First-principles data

TASK on r2SCAN+rVV10 geometries gives W-site-doped 2H-WS₂ (P63/mmc) with an atomic ratio V/(W + V) of 3.12% (5.7×10²⁰ cm⁻³) (bulk layered crystal, periodic array of neutral dopants, at the undoped r2SCAN+rVV10 lattice, no spin-orbit coupling) (remark: the same calculation in HSE06 missed its lab check) a calculated bandgap shift upon doping, measured between the host-like band edges of -0.054 eV.
r²SCAN gives Cl-doped CdTe (F-43m, 4.5×10²⁰ cm⁻³, 3.12% of Te sites substituted) (periodic array of neutral dopants, at the undoped r2SCAN+rVV10 lattice, no spin-orbit coupling) (remark: the same calculation in HSE06 missed its lab check) a calculated bandgap shift upon doping, measured between the host-like band edges of -0.083 eV.
r2SCAN on r2SCAN+rVV10 geometries predicts that Se-site-doped 2H-WSe₂ (P63/mmc) with an atomic ratio Br/(Se + Br) of 1.56% (5.0×10²⁰ cm⁻³) (bulk layered crystal, periodic array of neutral dopants, at the undoped r2SCAN+rVV10 lattice, no spin-orbit coupling) (remark: the same calculation in HSE06 missed its lab check) has a calculated bandgap shift upon doping, measured between the host-like band edges of -0.046 eV.
TASK on r2SCAN geometries predicts that Tl-doped Si₃Ge (P-4m2, 1.5×10²¹ cm⁻³, 4.17% of Si sites substituted) (ordered alloy, periodic array of neutral dopants, site beside 2 Si and 2 Ge, at the undoped r2SCAN lattice, site symmetry mm2, no spin-orbit coupling) (remark: the same calculation in HSE06 missed its lab check; another form is close in energy, and other methods may prefer it) has a calculated bandgap shift upon doping, measured between the host-like band edges of -0.253 eV.